| compound | functional | remark | zero-point energy change on adsorption [eV] | net Bader charge on the adsorbate [e] | work function change on adsorption (one adsorbate per 1.11 nm²) [eV] | highest harmonic wavenumber of the adsorbate [cm-1] |
|---|---|---|---|---|---|---|
| MoBr3(ads) on Mo(321) | rev-vdW-DF2 | some starts fell apart, so it may be short-lived | 0.02 | -1.12 | 0.01 | 196 |